Simulation summary

[detailed balance with unit sticking on r2SCAN+rVV10//rev-vdW-DF2] ZrF4 adsorbed on Si-terminated ZrSi2(021) (axes c < a < b) (remark: the same calculation in rev-vdW-DF2 missed its lab check on binding energies): log10 of the desorption rate constant in s⁻¹ (200 °C) = 2.1, log10 of the desorption rate constant in s⁻¹ (300 °C) = 4.7, log10 of the desorption rate constant in s⁻¹ (400 °C) = 6.5
[PBEsol on rescaled r2SCAN geometries] cobalt disilicide (CoSi₂) (Fm3̄m), free-standing (111) slab, 0.61 nm thick,, 6 atomic layers thick, terminated on each side by Si 0.77 Å above the next Co plane before relaxation, ordered top-side N adsorption at 8.2×10¹⁴ atoms/cm², [12̄1] transport at 300 K (remark: not checked against measurements): ballistic conductance per width = 5.35 G₀/nm, ballistic conductance per cross-sectional area = 0.675 ×10¹⁵ S/m², ratio to the bulk's ballistic conductance per area = 0.824, ratio to the bulk's conductivity (at the same constant relaxation time) = 0.432, ratio to the clean film's ballistic conductance (along the same crystal direction) = 0.655
[r2SCAN+rVV10//rev-vdW-DF2] the reaction Al(Me-amd)Cl* → AlCl* + Me-amd* on Al/Co-terminated CoAl(110), Me-amd: N,N'-dimethylacetamidinate (remark: this method puts whole depositions too far uphill; the slab's lower magnetic state isn't used): reaction energy (each species adsorbed separately) = -0.14 eV
[RPBE//PBE0-D3(BJ)] gas-phase reaction Al(Me-amd)I2 → Al(CH3)I2 + CH3NCNCH3, Me-amd: N,N'-dimethylacetamidinate (remark: not checked against measurements): reaction enthalpy at 298 K = 202.1 kJ/mol
[r2SCAN-D4//ωB97X-D3(BJ)] gas-phase dissociative electron attachment e⁻ + SbPhCl2 → SbPhCl⁻ + Cl (remark: not checked against measurements): thermochemical threshold energy at 0 K = 1.70 eV
[r2SCAN with spin–orbit coupling] GaMgY (P6̄2m), cell and coordinates from the r²SCAN meta-GGA: mean Fermi velocity = 4.50 ×10⁵ m/s
[binary-encounter-Bethe (BEB) theory on Hartree-Fock orbitals with an ωB97M-V threshold] gaseous InMe(NMe2), name: (dimethylamido)(methyl)indium (remark: not checked against measurements): electron-impact ionization rate coefficient (Maxwellian electrons, kT = 2 eV) = 8.4e-16 m³/s, electron-impact ionization rate coefficient (Maxwellian electrons, kT = 3 eV) = 4.8e-15 m³/s, electron-impact ionization rate coefficient (Maxwellian electrons, kT = 5 eV) = 2.5e-14 m³/s, electron-impact ionization rate coefficient (Maxwellian electrons, kT = 10 eV) = 1.1e-13 m³/s
[r2SCAN] amorphous In-Ga-Zn oxide (In:Ga:Zn = 2:3:1), Ga atom (bonded to 5 O; 3.52 Å from the defect) at interstitial H (charge +1; as a hydroxyl; nearest metals Ga at 2.4 Å, In at 2.4 Å, Zn at 2.5 Å, Ga at 2.6 Å and Ga at 2.9 Å) (remark: not checked against measurements; a learned potential made the glass; without the cell's charged background, about 0.2 eV higher per unit of positive charge; with the core hole its sign may differ): initial-state Ga 1s binding-energy shift (relative to its element's mean in the defect-free film) = 0.13 eV, initial-state Ga 1s binding-energy shift (relative to the same atom without the defect) = 0.02 eV
[r2SCAN] C solute atom at the Σ3 (111) symmetric tilt grain boundary about [11̄0] in fcc Rh, Rh-site substitution, d = 3.3 Å from the GB plane, GB area per solute 0.75 nm² (remark: this method missed its lab check; the solute relaxes over 1 Å off that site): segregation energy from an interstitial site in bulk Rh (negative if bound) = 1.19 eV
[rev-vdW-DF2 on r2SCAN+rVV10 geometries] hydrogenated a-SiCN containing 39 atom % H (Si₃₆N₂₂C₂₈H₅₄ supercell), reaction Si-H + H2O → Si-OH + H2 of one molecule with one Si-H bond, for a single site chosen for its low-energy transition state, bond length 1.49 Å, the Si under attack bound to 1 H, 2 N and 1 C and the departing H to 1 Si (remark: the same calculation in r2SCAN+rVV10 missed its lab check on reaction energies; the glass is a bond-switching model): reaction energy (from the free gas and the empty glass, with the by-product removed to the gas, negative if favourable) = -1.10 eV
[r2SCAN on HSE06 geometries] wurtzite aluminum nitride (P6₃mc), C in an interstitial position (Cᵢ), charge +3, spin 1/2, about C3v symmetry, nucleus: Al with 3 N at 1.83 to 1.85 Å, 3.86 Å from the atom with the most spin, mean of 3 alike (remark: this charge is never the stable one; a lower, rearranged state exists; the isotropic part lacks core polarization): isotropic ²⁷Al hyperfine coupling a = 5.80 MHz, axial ²⁷Al hyperfine coupling b (A∥ = a + 2b) = 1.05 MHz
[ωB97M-V//ωB97X-D3(BJ)] gaseous IrCl4, name: iridium tetrachloride: ground-state spin multiplicity = 4
[optB88-vdW//rev-vdW-DF2] loss of one O atom from adsorbed RuO₂ to the Ru(0001) surface, leaving RuO* and O*, at a silicon precoverage of 15.7 atoms per nm², surface cell area 1.02 nm² (remark: the same calculation in rev-vdW-DF2 missed its lab check on clean surfaces' barriers; the layer is metastable; the clean surface was searched harder than the layer; no saddle was found on the path): energy of the proposed path's top less that on the clean surface, both relative to the gas = -1.48 eV
[HSE06 on r2SCAN geometries] underdense amorphous InGaZnO₄ of density 4.75 g/cm³, O atom (bonded to 2 In and 2 Zn; 2.55 Å from the defect) at an O vacancy holding one H (charge +1; as H on metal; the missing O was bonded to 2 In and 1 Ga; nearest metals Ga at 1.7 Å, In at 2.0 Å, In at 2.4 Å, Ga at 3.3 Å and Zn at 3.8 Å) (remark: such values missed their lab check; a learned potential made the glass): quadrupole coupling C_Q of ¹⁷O = 3.93 MHz
[PBE0-D3(BJ)//ωB97X-D3(BJ)] the gas-phase dissociative ionization e⁻ + GeH2(PH3) → GeH2 + PH3⁺ + 2 e⁻ (remark: not checked against measurements): thermochemical threshold energy at 0 K = 10.71 eV
[HSE06-D3(BJ)//r2SCAN+rVV10] a-Si₃N₄ with an areal density of 4.3 per nm² for NH₂ and 4.3 per nm² for NH, reaction [CH3O3S]* + MoCl5 → Cl* + [CH3O3S]MoCl4 at a full inhibitor layer of methanesulfonic acid (bound by MeSO3H + NH2* → CH3SO3* + NH3; 3.4 per nm²), less one molecule per cell,, 1.16 nm² supercell (remark: not checked against measurements; its edge-sharing tetrahedra may be unusually reactive; its electronic state is in doubt; one patch of a glass that a learned potential made; the slab has a lower form): reaction energy (from the separated reactants to the adsorbed products) = -0.08 eV